Calculated properties

CsNaMnF5 [Amm2]
functional: r2SCAN+U
largest atomic moment: 3.28 μB
magnetisation: 0.00 T
lead of parallel spins over the best other order: -39 meV per magnetic atom